HfNi7 (P-6m2, No. 187) by MACE-MPA-0 (machine-learned potential) → volume 11.9 Å3/atom
CrPd3 (I4/mmm), at 2.5 GPa by DFT-PBEsol → volume 13.9 Å3/atom
Pb3Si3N8 (P-6, No. 174) by DFT-PBEsol → volume 13.7 Å3/atom
CdGaSbS (R3m, No. 160), (11-20) biaxial strain, ε = +3% by SevenNet-l3i5+D3(BJ) (machine-learned potential) → volume 27.6 Å3/atom
InGaB2N4 (I-42m, No. 121) by MACE-MPA-0 (machine-learned potential) → volume 9.3 Å3/atom
Cs2AlGaS4 (C2, No. 5) by DFT (LDA) → volume 31.5 Å3/atom
ZrTaC2 (P-3m1, No. 164) by HSEsol → volume 11.7 Å3/atom
BaPdS3 (P63/mmc) by N12 → volume 22.3 Å3/atom